First-principles data

The point defect Zr$_{Al}$ in zinc-blende AlP was studied in HSE06, where its r$_{min}$(Zr–P), charge state q = +1 equals 2.49 Å and its off-center displacement of Zr (charge state +1) equals 0.11 Å.